Computed values

compound & space group & functional & remark & result & measured \\
\hline
V₂SnSrO₈ & P3̄m1 & r2SCAN & - & theoretical density 3.915 g/cm³; mean distance to the closest neighbouring atom 1.804 Å; c 6.886 Å; mean bond length between the Sn site and its 6 nearest neighbours 2.035 Å & - \\
NiCo₃Hf₂Si₄ & C222 & HSE06 & - & E_form -0.64 eV atom⁻¹ & - \\
WLi₆O₆ & R3̄ & PBEsol & without LO-TO splitting & highest optical phonon frequency at Γ 776 cm⁻¹ & - \\
SnAg₃ & P6₃/mmc & HSE06 & - & theoretical energy gap 0.00 eV & SnAg3 (Pmmn): band gap = 0 eV (a metal, no gap) \\